Simulation summary

r²SCAN+rVV10 predicts that Sn₃O₄ (P2₁/c) has a highest phonon frequency of 723 cm-1, a mean phonon frequency of 318 cm-1, a Debye temperature of the mean phonon frequency of 610 K, a widest phonon gap of 92 cm-1, a zero point energy of 59.2 meV/atom and an isochoric specific heat at 298 K of 0.331 J/(g K). r2SCAN meta-GGA predicts that ZnBeS2 (I-42d) has a highest mode slope of 9.7 cm-1/GPa, a highest mode Gruneisen parameter of 1.52, a least Gruneisen parameter of modes from 50 cm-1 of -0.2 and a bulk modulus of 87 GPa. r2SCAN meta-GGA gives cubic ZrO₂ (Fm3̄m) a mean longitudinal polar phonon of 82 meV. r²SCAN+U predicts that Cr₂O(PO₄) (C2/c) (evaluated at temperature T = 300 K) has a frequency below which heat is carried in 100 nm grains (50%) of 125 cm-1 and a frequency below which heat is carried in 100 nm grains (90%) of 297 cm-1. r2SCAN meta-GGA gives Ir₅Sn₇ (I4mm) a rms displacement along one axis at 298 K (Ir) of 0.071 Å and a rms displacement along one axis at 298 K (Sn) of 0.074 Å. r2SCAN meta-GGA gives Cs₂CaH₄ (I4/mmm) an isochoric specific heat at 298 K of 0.388 J/(g K). r²SCAN + spin-orbit coupling gives n-type conduction in Y₃ScO₆ (R3̄) a Seebeck coefficient at 600 K (doping 1e+18 per cm³) of -579 μV/K, a Seebeck coefficient at 600 K (doping 1e+19 per cm³) of -384 μV/K, a Seebeck coefficient at 600 K (doping 1e+20 per cm³) of -216 μV/K and a Seebeck coefficient at 600 K (doping 1e+21 per cm³) of -132 μV/K. r2SCAN meta-GGA predicts that Y5Ge4 (Cmce) (at 300 K) has a frequency below which heat is carried (50%) of 52 cm-1 and a frequency below which heat is carried (90%) of 132 cm-1. r²SCAN+rVV10 predicts that Y₂CdS₄ thiospinel (evaluated at temperature T = 300 K) has a cubic forces at classical thermal displacements percent of harmonic of 20, a four phonon percent of heat carrying phonons scattering of 10 and a tunnelling percent of conductivity of 4. HSE06 + spin-orbit coupling gives n-type conduction in GaNbO₄ (P2/c) a Seebeck coefficient at 300 K (doping 1e+18 per cm³) of -570 μV/K, a Seebeck coefficient at 300 K (doping 1e+19 per cm³) of -373 μV/K, a Seebeck coefficient at 300 K (doping 1e+20 per cm³) of -187 μV/K and a Seebeck coefficient at 300 K (doping 1e+21 per cm³) of -90 μV/K. HSE06 + spin-orbit coupling predicts that free holes in La₂ZrS₅ (Pnma) has a highest power factor over relaxation time (300 K) of 4.5 ×10¹⁰ W/(m K² s), a highest power factor over relaxation time (600 K) of 13 ×10¹⁰ W/(m K² s) and a highest power factor over relaxation time (900 K) of 22 ×10¹⁰ W/(m K² s). r2SCAN meta-GGA predicts that Ca2Mg2GeSi (P4mm) (at 300 K) has a lattice thermal conductivity within one 100 nm grain (a) of 3.7 W/(m K), a lattice thermal conductivity within one 100 nm grain (b) of 3.7 W/(m K) and a lattice thermal conductivity within one 100 nm grain (c) of 2.6 W/(m K). r2SCAN meta-GGA predicts that HgZnS2 (I-42d) has a largest longitudinal e of 0.48 C/m², a largest longitudinal d of 7.0 pC/N, a largest shear d of 13.2 pC/N, a size of hydrostatic d of 0.0 pC/N, a largest longitudinal g of 52.6 mV m/N and a largest thickness coupling k2 of 1.5 %. HSE06 hybrid DFT gives Sr₂Cu₂CoO₂S₂ (I4/mmm) an electronic permittivity of 5.53, a refractive index of 2.35, a birefringence of 0.053, a reflectance below the gap of 0.162 and an electronic polarisability of 20.3 Å³ per formula unit. r²SCAN + spin-orbit coupling predicts that n-type conduction in calcite-type GaBO₃ has a Seebeck coefficient at 300 K (doping 1e+18 per cm³) of -440 μV/K, a Seebeck coefficient at 300 K (doping 1e+19 per cm³) of -246 μV/K, a Seebeck coefficient at 300 K (doping 1e+20 per cm³) of -88 μV/K and a Seebeck coefficient at 300 K (doping 1e+21 per cm³) of -21 μV/K. r2SCAN meta-GGA predicts that Li₃AuS₂ (Ibam) has a mean phonon frequency (Li) of 296 cm-1, a mean phonon frequency (Au) of 74 cm-1 and a mean phonon frequency (S) of 230 cm-1.